Task: estimate the DFT-PBE result for TiVO4 (space group Cmmm) (on the lattice of TiNbO4).
Answer: magnetic moment 0.17 μB/atom

Q: What does DFT (LDA) give for trigonal gallium aluminum nitride GaAlN2 (space group P3m1) (under +4.5% shear between [11-20] and [1-100])?
A: The calculated band gap is 2.89 eV.

Q: What does PBE+D3(BJ) give for orthorhombic niobium tungsten molybdenum sulfide NbWMo2S8 (space group Pmm2) (at p = 6 GPa)?
A: The calculated band gap is 0.00 eV.

Task: estimate the DFT-PBEsol result for trigonal gallium aluminum nitride Ga2AlN3 (space group P3m1) (+1.6% uniaxial deformation along [0001]).
Answer: lattice constant a 3.144 Å, lattice constant c 7.842 Å, density 5.157 g/cm³, mean distance to the nearest neighbour 1.926 Å, shortest distance from Ga to its first shell of neighbours 1.941 Å and longest distance from Ga to its first shell of neighbours 1.977 Å

Q: What does PET-OMAD-S (machine-learned potential) give for monoclinic C1 N5 Nb3 Zr3 (space group Cm) (remark: without LO-TO splitting)?
A: The highest zone-center phonon is 695 cm-1.

Task: estimate the MACE-MPA-0 (machine-learned potential) result for hexagonal lanthanum thorium ruthenium boride LaThRu6B4 (space group P6/mmm) (ε_biax = -2% in the (10-10) plane).
Answer: energy relative to the unstrained cell 11.67 meV/atom and mean in-plane stress, positive in tension -6.930 GPa

Task: estimate the MACE-MPA-0 (machine-learned potential) result for orthorhombic tantalum vanadium sulfide Ta3VS10 (space group Pmm2) (at p = 4 GPa).
Answer: volume 20.9 Å³/atom

Q: What does DFT-r2SCAN give for K2Hf4Cr2O13 (space group C2/m)?
A: The largest spin moment on one atom is 2.060 μB.

Q: What does LDA (VWN) give for hexagonal molybdenum rhenium selenide MoReSe4 (space group P-6m2)?
A: The density of states within about 0.2 eV of the Fermi level is 0.555 states/eV per atom.

Q: What does DFT (LDA) give for zinc-blende gallium bismuthide?
A: The volume is 30.8 Å³/atom.

Q: What does DFT-PBEsol give for BHfN2Cl (space group I-4m2)?
A: The elastic constant C13 is 101.6 GPa, the elastic constant C33 is 307.0 GPa, the elastic constant C44 is 14.02 GPa, the Poisson's ratio (Hill average) is 0.403, the longitudinal speed of sound in a polycrystal is 5.529 km/s and the transverse speed of sound in a polycrystal is 2.231 km/s.

Q: What does GFN1-xTB (tight binding) give for alpha-PbO2-type titania (-0.5% uniaxial deformation along [001]) (remark: without LO-TO splitting)?
A: The highest zone-center phonon is 707 cm-1.
Experiment gives unstrained TiO2 (rutile, P42/mnm) a highest zone-centre phonon of 826 cm⁻¹ (Raman-active B2g mode).